First-principles data

Crystal; Space group; System; Method; Remark; Surface energy γ [J m⁻²]
Hf4Sb2AsP (11-20); P-3m1; 7.6 Å thick layer; HISS; doubtful: it includes the strain energy of another functional's geometry; 1.6
Pt2Cu5Ge (100); Pbam; 7.9 Å thick layer; HSEsol; doubtful: it includes the strain energy of another functional's geometry; 1.8
Sc2Ru3Al (100); Cmmm; 4.3 Å thick layer; r2SCAN+SOC; doubtful: it includes the strain energy of another functional's geometry; 2.1
FePt2Au (110); P4/mmm; 5.9 Å thick layer; DFT (r2SCAN); -; 1.8
CaLa2P (11-20); R-3m; 4.0 Å thick layer; r2SCAN+SOC; -; 0.8
Pt2NiAg (110); P4/mmm; 3.9 Å thick layer; optPBE-vdW; doubtful: it includes the strain energy of another functional's geometry; 1.8
V7Co (100); I4/mmm; 10.3 Å thick layer; DFT-PBEsol; -; 2.9
KHSeO3 (110); P-1; 10.0 Å thick layer; DFT (r2SCAN); -; 0.2
Ba2MgSO6 (110); Fm-3m; 5.5 Å thick layer; PET-MAD-S 1.6+D3(BJ) (machine-learned potential); -; 1.4
MgSnO3; R3c; (11-20) surface, 5.3 Å film; DFT (LDA); doubtful: it includes the strain energy of another functional's geometry; 1.8
MgWRh2; P4/mmm; (110) surface, 8.1 Å film; r2SCAN+SOC; -; 2.1
Li4BaBi2 (11-20); R-3m; 12.1 Å thick layer; r2SCAN+D3(BJ); -; 0.7
V2RhPd2; I4/mmm; (001) surface, 9.4 Å film; MACE-MPA-0 (machine-learned potential); -; 1.3
MgZn2SSe2 (11-20); P3m1; 8.0 Å thick layer; DFT (r2SCAN); -; 0.4
Cd5Se4Te; I-4; (100) surface, 9.7 Å film; hybrid DFT (HSE06); -; 0.6
V5Al3 (100); I4/mmm; 9.1 Å thick layer; hybrid DFT (HSE06); doubtful: it includes the strain energy of another functional's geometry; 2.2
Ba2Al (10-10); P-62m; 15.2 Å thick layer; MACE-MPA-0 (machine-learned potential); -; 0.3
cubic Zr2C; Fd-3m; (001) surface, 9.3 Å film; DFT (LDA); doubtful: it includes the strain energy of another functional's geometry; 2.1
Ru4GeSi3; P4/mmm; (110) surface, 4.1 Å film; PET-OMat-S (machine-learned potential); -; 1.6
ZrTa5Mo6 (001); Immm; 13.6 Å thick layer; hybrid DFT (HSE06); doubtful: it includes the strain energy of another functional's geometry; 3.0
NbWMo3 (100); I4mm; 9.5 Å thick layer; hybrid DFT (HSE06); doubtful: it includes the strain energy of another functional's geometry; 3.8
ScAgTe2 (11-20); P-3m1; 10.4 Å thick layer; hybrid DFT (HSE06); -; 0.5
Ta5W4Ru (110); P4/mmm; 6.8 Å thick layer; hybrid DFT (HSE06); doubtful: it includes the strain energy of another functional's geometry; 3.3
PtPdCu2 (110); Fm-3m; 4.2 Å thick layer; hybrid DFT (HSE06); doubtful: it includes the strain energy of another functional's geometry; 1.5